Calculated properties

| Crystal | Space group | Case | Method | Result | experiment |
|---|---|---|---|---|---|
| ZrSiO4 | I41/amd | Mo substituting for Zr, 1 in 6 | BEEF-vdW | calculated widest band gap in the vicinity of the Fermi level 1.690 eV; calculated energy gap between occupied and unoccupied states 0.000 eV | undoped ZrSiO4 (body-centred tetragonal, I41/amd): band gap = 6.5 eV (approximate experimental value) |
| Sr2HfPbO6 | P21/c | (010) surface, 8.8 Å film | DFT (r2SCAN) | VBM depth below vacuum 6.35 eV | - |